SrPd2Bi (100) surface (#33), 11.6 Å thick by DFT (r2SCAN) => computed band gap 0.00 eV
V3Ru (Fm-3m), (110) surface, 10.4 Å film by mBEEF => computed band gap 0.00 eV
Ni7Al (#139) by PBEsol+DMFT => computed band gap 0.00 eV
Pd8CuGe2 (001) surface (#71), 5.7 Å thick by DFT-PBEsol => computed band gap 0.00 eV
Hf3S4SeTe (#8) by r2SCAN+D3(BJ)-ATM => computed band gap 0.38 eV
Ba2InO4 (100) surface (#139), 10.5 Å thick by DFT-PBEsol => computed band gap 0.00 eV
Zn3PbSe4 (#221) by EV93 => computed band gap 0.00 eV
Mg2Zn3SSe4 (Cm), (010) surface, 4.0 Å film by DFT-PBEsol => computed band gap 2.75 eV